Within r2SCAN+rVV10, the band of the Si-O stretch of OH bonded to Si (mixed with the bend of OH bonded to Si; motion of the slab's own bonds; the higher in wavenumber of 2 such; one mode per cell) at the reacting site before the step O-SiMe3* + SiH(NMe2)3 → O-SiH(NMe2)2* + SiMe3(NMe2) (earlier: SiMe3(NMe2) binds at O-H and loses NMe2 as HNMe2) on α-cristobalite SiO2(101) with a single-silanol density of 4.9 nm⁻² (simulation cell of 1.6 nm²) (remark: such values missed their lab check in r2SCAN+rVV10) is found to have a harm. freq. of 952 cm⁻¹.